NbNS [Pmmn] was studied in r2SCAN+D3, where its net magnetization equals 0.00 μB/atom. CeNi$_3$Cu$_2$ [P6/mmm] was studied in r2SCAN, where its net magnetization equals 0.00 μB/atom. PtZrSe2S2 [R-3m] was studied in r2SCAN+D4, where its net magnetization equals 0.00 μB/atom. Within vdW-DF-cx, PbSbO2I [C2/m] is found to have a net magnetization of 0.00 μB/atom.